DFT results

ordered Ba$_{0.2}$Sr$_{0.8}$O (C2/m) by Boltzmann equation in r2SCAN → Wigner coherence term as a fraction of the total lattice thermal conductivity at 300 K (r2SCAN, Boltzmann transport) 8.62 %, κ$_{ph}$ anisotropy ratio (max/min, 300 K, r2SCAN-BTE) 1.55, r2SCAN phonon thermal conductivity κ$_{ph}$ in the direction of poorest heat conduction at 300 K 3.23 W m⁻¹ K⁻¹, mean fractional phonon linewidth at T = 300 K from r²SCAN Boltzmann transport calculations 3.78 %, average lattice thermal conductivity at 300 K from the Boltzmann transport equation with r2SCAN 4.16 W m⁻¹ K⁻¹
ZnMoN$_2$ (P6$_3$/mmc) by Boltzmann equation in r2SCAN → Wigner coherence term as a fraction of the total lattice thermal conductivity at 300 K (r2SCAN, Boltzmann transport) 1.42 %, κ$_{ph}$ anisotropy ratio (max/min, 300 K, r2SCAN-BTE) 3.06, smallest principal value of the lattice thermal conductivity tensor at 300 K from the Boltzmann transport equation with r²SCAN 5.99 W m⁻¹ K⁻¹, mean fractional phonon linewidth at T = 300 K from r²SCAN Boltzmann transport calculations 1.35 %, average lattice thermal conductivity at 300 K from the Boltzmann transport equation with r2SCAN 14.20 W m⁻¹ K⁻¹, average lattice thermal conductivity at 300 K for a grain size of 50 nm (r2SCAN) 10.4 W m⁻¹ K⁻¹
stannite-type Cu$_2$HgGeTe$_4$ by Boltzmann equation in r2SCAN → Wigner coherence term as a fraction of the total lattice thermal conductivity at 300 K (r2SCAN, Boltzmann transport) 2.57 %, mean relative phonon linewidth at 300 K (r2SCAN) 2.3 %
Na$_4$GaAl$_2$Si$_3$O$_{12}$Cl (Cc) by Boltzmann equation in r2SCAN → Wigner coherence term as a fraction of the total lattice thermal conductivity at 300 K (r2SCAN, Boltzmann transport) 12.72 %, mean relative phonon linewidth at 300 K (r2SCAN) 2.4 %
Hg$_2$BeTe$_3$ (Cmc2$_1$) by Boltzmann equation in r2SCAN+rVV10 → Wigner coherence term as a fraction of the total lattice thermal conductivity at 300 K (r2SCAN, Boltzmann transport) 11.65 %, κ$_{ph}$ anisotropy ratio (max/min, 300 K, r2SCAN-BTE) 1.23, smallest principal value of the lattice thermal conductivity tensor at 300 K from the Boltzmann transport equation with r²SCAN 0.64 W m⁻¹ K⁻¹, mean fractional phonon linewidth at T = 300 K from r²SCAN Boltzmann transport calculations 4.61 %, isotropically averaged lattice contribution to the thermal conductivity at 300 K (vdW-corrected r2SCAN) 0.716 W m⁻¹ K⁻¹
MgGeAs2 (I-42d) by Boltzmann equation in r2SCAN+rVV10 → Wigner coherence term as a fraction of the total lattice thermal conductivity at 300 K (r2SCAN, Boltzmann transport) 1.02 %, κ$_{ph}$ anisotropy ratio (max/min, 300 K, r2SCAN-BTE) 1.11, smallest principal value of the lattice thermal conductivity tensor at 300 K from the Boltzmann transport equation with r²SCAN 14.26 W m⁻¹ K⁻¹, mean fractional phonon linewidth at T = 300 K from r²SCAN Boltzmann transport calculations 0.64 %, average lattice thermal conductivity at 300 K from the Boltzmann transport equation with r2SCAN 14.80 W m⁻¹ K⁻¹
CdZn2O3 (Cc) by Boltzmann equation in r2SCAN → Wigner coherence term as a fraction of the total lattice thermal conductivity at 300 K (r2SCAN, Boltzmann transport) 2.00 %, κ$_{ph}$ anisotropy ratio (max/min, 300 K, r2SCAN-BTE) 1.20, smallest principal value of the lattice thermal conductivity tensor at 300 K from the Boltzmann transport equation with r²SCAN 9.17 W m⁻¹ K⁻¹, mean fractional phonon linewidth at T = 300 K from r²SCAN Boltzmann transport calculations 1.00 %, average lattice thermal conductivity at 300 K from the Boltzmann transport equation with r2SCAN 10.15 W m⁻¹ K⁻¹, average lattice thermal conductivity at 300 K for a grain size of 20 nm (r2SCAN) 3.56 W m⁻¹ K⁻¹
wolframite-type ScTaO$_4$ by Boltzmann equation in r2SCAN → Wigner coherence term as a fraction of the total lattice thermal conductivity at 300 K (r2SCAN, Boltzmann transport) 4.09 %, κ$_{ph}$ anisotropy ratio (max/min, 300 K, r2SCAN-BTE) 1.77, r2SCAN phonon thermal conductivity κ$_{ph}$ in the direction of poorest heat conduction at 300 K 6.74 W m⁻¹ K⁻¹, mean fractional phonon linewidth at T = 300 K from r²SCAN Boltzmann transport calculations 1.58 %, average lattice thermal conductivity at 300 K from the Boltzmann transport equation with r2SCAN 9.44 W m⁻¹ K⁻¹